Relaxed structures from a DFT study of these cases:
- an O vacancy with added H and F near the interface of amorphous HfO2 on amorphous InGaZnO4
- an O vacancy near the interface of amorphous HfO2 on amorphous InGaZnO4

They can include metastable forms and reference structures, such as a clean host or a free molecule. Learned potentials proposed many of the starting structures, and made any amorphous part.

A periodic cell (FGa20HHf40In20O159Zn20, charge +1, net moment 1 μB), relaxed in HSE06:
261
Lattice="11 0 0 0 11 0 0 0 26.3517" pbc="T T T"
O 7.972 1.079 0.026
O 6.078 8.42 0.085
In 1.703 9.306 0.296
O 4.329 5.795 0.419
O 5.17 0.129 0.534
Ga 0.788 4.308 0.732
O 3.443 8.303 0.694
O 10.31 5.558 0.82
In 9.633 2.055 0.998
Zn 5.214 2.082 1.096
O 0.191 7.936 1.118
O 7.67 9.804 1.476
O 7.17 5.402 1.641
Zn 6.959 7.461 1.59
In 9.691 9.526 1.918
In 4.848 9.582 1.869
O 0.725 10.279 1.868
In 1.876 1.018 1.988
O 0.687 2.79 1.967
O 1.805 5.35 1.958
Zn 7.277 0.601 2.068
Ga 8.974 5.489 2.217
O 3.617 2.144 2.255
In 3.629 6.599 2.269
O 8.776 7.447 2.265
O 6.643 2.409 2.396
Ga 0.652 6.762 2.481
O 9.274 0.784 2.675
O 9.223 3.644 2.652
O 5.363 7.753 2.774
Zn 2.949 3.783 2.931
O 3.195 10.423 2.855
Zn 6.231 4.217 2.969
O 1.985 7.82 3.108
O 4.501 4.901 3.427
O 5.86 10.841 3.402
O 10.439 5.921 3.603
Ga 1.609 9.598 3.612
Zn 4.233 0.91 3.756
In 0.089 3.845 3.811
Zn 8.157 2.45 3.913
O 10.337 9.256 3.945
O 1.215 0.59 4.112
O 7.656 5.986 4.496
In 9.119 7.579 4.529
In 10.193 0.349 4.634
O 1.977 4.045 4.585
In 5.795 7.215 4.763
O 3.681 6.836 4.931
Ga 6.845 10.388 4.864
O 6.748 3.311 5.021
O 7.307 8.659 4.96
O 8.171 0.691 5.236
O 10.202 2.623 5.2
O 3.728 1.699 5.419
O 2.059 9.412 5.448
In 3.651 4.832 5.558
Ga 7.263 4.838 5.891
In 2.022 0.608 6.115
Zn 5.41 2.189 6.093
Ga 3.013 8.007 6.14
O 5.982 0.089 6.341
O 5.649 5.648 6.304
O 9.931 7.492 6.463
O 10.969 10.729 6.508
O 4.768 8.475 6.707
Zn 0.399 8.777 6.779
Ga 10.645 3.041 6.95
Ga 7.736 0.982 7.101
O 0.082 4.753 7.434
O 8.338 4.9 7.388
O 1.84 7.417 7.402
Ga 4.884 10.141 7.481
O 1.004 1.911 7.618
O 3.31 4.506 7.58
Ga 9.778 6.083 7.585
O 6.472 2.255 7.706
Zn 5.563 6.977 7.739
O 3.146 10.7 7.711
O 9.199 2.167 7.77
Zn 1.755 5.595 8.089
O 8.46 10.597 8.076
In 10.401 0.382 8.437
O 7.205 7.288 8.696
O 0.609 9.532 8.843
In 7.814 3.469 8.911
O 5.75 10.396 9.059
Zn 2.039 2.257 9.178
Ga 4.218 4.531 9.261
O 4.529 6.437 9.274
O 10.264 6.658 9.331
In 7.576 9.195 9.271
Ga 2.385 9.994 9.264
Zn 5.513 1.393 9.446
O 3.945 2.685 9.571
O 6.117 4.481 10.021
O 3.646 8.9 10.016
O 2.428 5.389 10.133
Ga 10.915 8.315 10.055
O 2.19 0.467 10.294
O 7.2 1.955 10.257
O 10.124 0.911 10.399
In 6.353 6.593 10.535
Ga 3.176 7.135 10.54
O 9.013 3.962 10.614
O 9.297 9.016 10.604
Ga 9.639 5.681 10.776
O 1.36 2.748 10.972
O 1.405 7.886 11.064
O 6.504 8.762 11.105
Ga 4.94 9.85 11.078
O 5.078 0.673 11.314
In 8.341 0.658 11.324
Zn 0.674 0.611 11.549
In 3.417 1.838 11.579
Ga 1.723 4.404 11.634
O 8.195 6.427 11.622
Zn 6.822 3.35 11.665
O 0.008 5.206 11.915
O 4.581 6.741 11.892
O 3.493 3.903 12.195
In 9.892 3.232 12.45
In 8.593 8.436 12.523
O 0.359 9.959 12.582
O 4.264 9.424 12.77
O 7.975 2.166 12.859
Ga 4.495 5.215 12.864
Ga 1.09 8.325 12.934
O 8.124 10.502 12.992
O 6.236 4.524 13.147
O 10.775 1.546 13.196
O 2.653 1.036 13.331
O 2.044 6.706 13.43
O 10.418 7.5 13.358
Zn 5.556 8.235 13.412
O 1.149 3.917 13.615
Zn 7.796 5.805 13.677
O 7.258 7.626 13.851
Zn 10.274 10.697 13.92
O 9.372 4.608 14.001
Hf 0.249 5.747 14.103
Zn 3.328 10.351 14.122
Hf 7.443 0.938 14.544
Hf 1.408 2.105 14.45
O 4.308 5.475 14.712
O 5.659 2.163 14.832
O 1.927 8.855 14.753
Hf 3.059 7.128 15.222
Hf 5.714 4.136 15.276
O 4.777 8.22 15.294
O 8.974 10.832 15.373
O 0.682 0.308 15.531
O 8.384 2.325 15.705
O 6.132 10.832 15.719
O 7.284 5.224 15.828
O 1.687 5.705 15.778
O 2.826 2.567 15.867
O 0.001 2.75 15.887
O 10.229 5.99 15.91
O 3.401 10.787 16.045
Hf 9.308 4.178 16.152
Hf 4.607 1.328 16.448
Hf 9.978 1.102 16.549
Hf 5.926 9.022 16.711
Hf 1.44 9.76 16.665
O 7.675 8.07 16.824
O 5.183 3.587 17.062
O 2.553 7.831 17.141
O 10.938 8.267 17.077
Hf 0.657 6.379 17.397
Hf 1.858 3.308 17.52
O 0.008 4.304 17.6
Hf 7.112 6.229 17.781
O 5.337 7.276 17.787
O 10.543 10.601 17.828
O 8.504 4.615 17.916
O 5.896 1.26 18.065
Hf 9.199 8.827 18.062
O 9.389 1.962 18.294
O 3.491 2.137 18.322
O 2.358 10.225 18.352
O 2.191 5.125 18.511
O 8.02 10.396 18.519
O 5.203 9.701 18.552
O 1.072 1.989 18.733
Hf 5.345 2.977 19.042
Hf 3.586 8.347 18.951
F 6.072 5.003 19.102
O 8.304 7.197 19.081
Hf 9.986 3.745 19.278
O 10.711 6.105 19.296
O 1.608 7.862 19.625
Hf 6.347 0.043 19.737
Hf 9.74 0.418 19.652
Hf 2.614 0.762 19.675
O 10.009 9.043 19.941
O 6.922 2.601 20.203
Hf 1.55 5.892 20.323
O 3.891 6.876 20.31
O 4.679 1.238 20.41
O 8.729 4.746 20.459
O 0.653 0.154 20.608
H 3.266 3.591 20.585
O 3.195 9.799 20.596
O 9.849 2.178 20.74
O 4.186 3.893 20.653
O 0.571 4.08 20.693
Hf 9.328 6.63 20.823
O 8.128 0.121 20.897
Hf 0.784 9.123 21.039
O 2.423 2.067 21.364
O 6.006 9.802 21.439
O 0.163 7.062 21.715
Hf 7.609 3.638 21.762
O 8.01 7.767 21.83
Hf 0.503 2.308 21.863
Hf 4.457 5.785 21.932
O 6.41 5.266 22.063
O 2.372 5.773 22.153
Hf 4.239 2.236 22.421
Hf 4.17 9.354 22.362
Hf 7.977 9.714 22.362
O 10.127 9.541 22.541
O 2.113 8.681 22.585
O 8.829 5.46 22.802
O 4.114 0.257 22.925
O 6.237 2.481 22.911
O 4.984 7.468 22.953
O 8.841 2.798 23.181
O 4.105 4.186 23.235
O 0.661 0.815 23.431
O 0.458 3.393 23.541
Hf 7.248 6.703 23.508
Hf 1.457 6.994 23.493
O 8.544 0.06 23.975
O 7.22 8.74 24.043
Hf 9.686 4.37 24.33
O 3.283 2.068 24.35
Hf 10.454 10.394 24.363
Hf 7.469 1.91 24.508
O 6.146 0.334 24.624
O 0.026 6.024 24.564
O 3.96 9.312 24.56
O 2.951 6.385 24.661
O 5.82 5.895 24.791
O 0.629 8.617 24.901
Hf 4.149 0.262 25.034
Hf 1.197 2.027 25.015
Hf 3.909 4.385 25.239
O 8.458 6.402 25.164
O 8.092 3.67 25.389
Hf 4.551 7.461 25.399
O 9.305 9.224 25.83
Hf 7.323 10.002 25.769
O 10.825 0.736 25.891
O 5.409 3.196 25.889
O 10.654 3.266 25.922
Hf 10.109 7.259 25.872
O 2.176 3.703 25.999
O 2.378 0.374 26.176
Zn 6.735 4.788 26.214
